Simulation summary

When a neutral He interstitial in LaTiO3 in R-3c (30-atom cell) is calculated with GGA-PBEsol, the max. displacement of host atoms is 0.378 Å.
When a neutral O vacancy (VO) (site 3 of 4) in LiFeSiO4 in Pc (28-atom cell) is calculated with r2SCAN meta-GGA, the max. displacement of host atoms is 0.234 Å.
When a neutral Sc interstitial in ScHfZr6 in Amm2 (32-atom cell) is calculated with r2SCAN meta-GGA, the max. displacement of host atoms is 0.550 Å.
We ran r2SCAN meta-GGA on the neutral F interstitial (F_i) in ordered In0.25Ga0.75N in I-42m (32-atom cell) and found that its max. displacement of host atoms is 0.124 Å.
When a neutral Cs vacancy (VCs) in CsK2CoO2 in I4/mmm (30-atom cell) is calculated with r2SCAN meta-GGA, the max. displacement of host atoms is 0.289 Å.
When a neutral native Ba interstitial (Ba_i) in Ba5Al6 in P-6m2 (33-atom cell) is calculated with r2SCAN meta-GGA, the max. displacement of host atoms is 1.596 Å.
We ran r2SCAN meta-GGA on a neutral Tl interstitial in Tl3CoCl5 in I4/mcm (36-atom cell) and found that its max. displacement of host atoms is 1.468 Å.
We ran r2SCAN meta-GGA on a neutral Li interstitial in CoC6N6H3 in P-31m (32-atom cell) and found that its max. displacement of host atoms is 0.331 Å.
When the neutral H interstitial (H_i) in BeCd3S2Te2 in R3m (32-atom cell) is calculated with r2SCAN meta-GGA, the max. displacement of host atoms is 0.531 Å.
We ran r2SCAN meta-GGA on a neutral S interstitial in Sn4Ge2S3Te3 in Pm (24-atom cell) and found that its max. displacement of host atoms is 0.837 Å.
When a neutral native Cl interstitial (Cl_i) in K2NaMnCl6 in I4/m (30-atom cell) is calculated with r2SCAN meta-GGA, the max. displacement of host atoms is 0.793 Å.
We ran r2SCAN meta-GGA on a neutral Cu interstitial in Ag7Cu in I4/mmm (32-atom cell) and found that its max. displacement of host atoms is 1.076 Å.
When a neutral native Cu interstitial (Cu_i) in La3CuAl3Si2 in P31m (27-atom cell) is calculated with r2SCAN meta-GGA, the max. displacement of host atoms is 0.531 Å.
We ran r2SCAN meta-GGA on a neutral native Sn interstitial (Sn_i) in CaIn2SnTe4 in P2/m (32-atom cell) and found that its max. displacement of host atoms is 0.574 Å.
We ran r²SCAN+D3(BJ) on a neutral native Hf interstitial (Hf_i) in Hf2TaS5Te in P3m1 (36-atom cell) and found that its max. displacement of host atoms is 0.431 Å.
When the neutral H interstitial (H_i) in Ba2MgSeO6 in Fm-3m (40-atom cell) is calculated with r2SCAN meta-GGA, the max. displacement of host atoms is 0.346 Å.
We ran r2SCAN meta-GGA on the neutral O interstitial (O_i) in VCo3Si5 in I-4m2 (36-atom cell) and found that its max. displacement of host atoms is 0.404 Å.
When the neutral Xe interstitial (Xe_i) in Y5Ge3 in P63/mcm (32-atom cell) is calculated with r2SCAN meta-GGA, the max. displacement of host atoms is 0.355 Å.
We ran r2SCAN meta-GGA on the neutral H interstitial (H_i) in K2NaCdF6 in I4/m (30-atom cell) and found that its max. displacement of host atoms is 0.553 Å.
When the neutral H interstitial (H_i) in SrCuTeO6 in P312 (27-atom cell) is calculated with r2SCAN meta-GGA, the max. displacement of host atoms is 0.231 Å.
We ran HSE06 hybrid DFT on a neutral native Se interstitial (Se_i) in PbCd5S3Se3 in Cm (36-atom cell) and found that its max. displacement of host atoms is 1.515 Å.
We ran r2SCAN meta-GGA on a neutral native Zn interstitial (Zn_i) in ordered Mg0.25Zn0.75O in Cc (32-atom cell) and found that its max. displacement of host atoms is 0.967 Å.
We ran r2SCAN meta-GGA on the neutral O interstitial (O_i) in aluminum in Fm-3m (27-atom cell) and found that its max. displacement of host atoms is 0.128 Å.
We ran r2SCAN meta-GGA on a neutral N interstitial in Pd3Ni3Ge2Si in P31m (27-atom cell) and found that its max. displacement of host atoms is 0.406 Å.